Computed values

formula  system  theory  remark  result
one Ru atom on free-standing pristine monolayer h-BN, at 6% biaxial tension  -  rev-vdW-DF2 on r²SCAN+rVV10 geometries  the same calculation in r2SCAN+rVV10 missed its lab check  binding energy at the most stable site, relative to the free atom (positive = bound) 1.71 eV; energy at the penetration transition state, referenced to the free atom 1.48 eV
amorphous InGaZnO$_4$ (a-InGaZnO$_4$)  12 O atoms (those within 4 Å of the defect) at an O vacancy holding one H (charge +1; as H on metal; the missing O was bonded to 1 In, 1 Ga and 1 Zn; nearest metals Ga at 2.0 Å, Zn at 2.0 Å, In at 2.5 Å, Zn at 3.2 Å and In at 3.4 Å)  r²SCAN  not checked against measurements; a learned potential made the glass; without the cell's charged background, about 0.2 eV higher per unit of positive charge  initial-state ⟨E$_B$(defect) − E$_B$(no defect)⟩ for the O 1s level of the same atoms 0.13 eV
bare W(110)  tetrakis(tert-butoxo)hafnium adsorbed on a full inhibitor layer of (dimethylamino)trimethylsilane (bound by SiMe3(NMe2) → SiC5H14N* + ½ H2; 2.0 per nm²), 1.48 nm² cell  optB88-vdW//r²SCAN+rVV10  not checked against measurements  molecular E$_{ads}$, negative for exothermic adsorption -1.08 eV
β-Si3N4(0001) with 6.0 F and 6.0 NH per nm²  surface F atom (bonded to Si; level with the surface's top heavy atom; one of 9 alike)  r²SCAN+rVV10  -  F-Si bond distance 1.59 Å